First-principles data

Within r2SCAN+U+rVV10, FeGaO3 (R-3) is found to have an IR intensity of the strongest mode of 1533 km/mol per formula unit, a ΣI_IR/V (all modes) of 89.33 km/mol per Å³, a strongest IR peak intensity normalized to the sum of all IR intensities of 35 % and a highest zone-centre vibrational wavenumber excluding the longitudinal-optical (LO) shift of 690 cm-1.